DFT results

1. clean c-TaN(100) with a distorted structure, surface Ta atom (bonded to 5 N, and to Cl of the adsorbate; 0.6 Å below the adsorbate-free surface's top heavy atom; one of 2 alike) beside intact adsorbed AlCl3, surface concentration Γ = 0.65 nm⁻²: r2SCAN+rVV10 (remark: the thin slab distorts; the surface is metastable, as it has a lower form) shortest Ta–N bond 2.21 Å, maximum Ta–N bond length 2.39 Å, tantalum–chlorine bond distance to the adsorbate 2.65 Å
2. (2×2)-O_hcp/Ru(0001) at θ_O = 0.25, Ta atom (bonded to 5 N) of intact adsorbed Ta(NMe2)5, surface concentration Γ = 0.99 nm⁻²: r2SCAN+rVV10 shortest Ta–N bond 1.98 Å, maximum Ta–N bond length 2.06 Å, height relative to the topmost heavy atom of the surface before adsorption 3.3 Å
3. α-cristobalite SiO2(101) slab with single (Q3) silanols at a coverage of 4.9 nm⁻², Ta atom (in C8H24N4Ta; bonded to 4 N, and to O of the surface) of the adsorbed product of the step O-H* + Ta(NMe2)5 → O-Ta(NMe2)4* + HNMe2, surface concentration Γ = 0.61 nm⁻²: r2SCAN+rVV10 (remark: the product may have lower forms) shortest Ta–N bond 1.95 Å, maximum Ta–N bond length 2.07 Å, r(Ta_ads–O_surf) 2.02 Å, height relative to the topmost heavy atom of the surface before adsorption 2.0 Å
4. clean Mo(110) surface, Ta atom (in C8H24N4Ta; bonded to 4 N, and to 2 Mo of the surface) of reacted Ta(NMe2)5 (split into C8H24N4Ta (on Mo) and C2H6N (on Mo)), surface concentration Γ = 0.89 nm⁻²: r2SCAN+rVV10 (remark: other products may be lower) shortest Ta–N bond 2.05 Å, maximum Ta–N bond length 2.35 Å, length of the shortest bond from tantalum to surface molybdenum 2.87 Å, max. Ta-Mo bond length (adsorbate-substrate) 3.50 Å, height relative to the topmost heavy atom of the surface before adsorption 2.6 Å
5. bare a-InGaZnO4, Ta atom (in C8H24N4Ta; bonded to 4 N, and to O of the surface) of the adsorbed product of the step Ta(NMe2)5 → Ta(NMe2)4* + NMe2*, surface concentration Γ = 0.86 nm⁻²: r2SCAN+rVV10 (remark: one small patch, and a learned potential made the glass; the product may have lower forms) shortest Ta–N bond 1.96 Å, maximum Ta–N bond length 2.38 Å, r(Ta_ads–O_surf) 1.88 Å, height relative to the topmost heavy atom of the surface before adsorption 1.4 Å